Within PBEsol ΔSCF on r2SCAN+rVV10 geometries, a surface Mo atom (bonded to O and 10 Mo, and to P of the adsorbate; 1.1 Å below the adsorbate-free surface's top heavy atom) beside intact adsorbed PH3 on O(2×1)/Mo(110) with threefold-hollow adsorption at θ_O = 0.5 (coverage = 0.89/nm2) (remark: its lab check passed, but had no case like this) is found to have a Mo 3d5/2 core-level binding energy (CLBE, Fermi-level reference, aligned to one measured peak) of 227.89 eV and a Mo 3d5/2 BE shift from the substrate signal of -0.01 eV.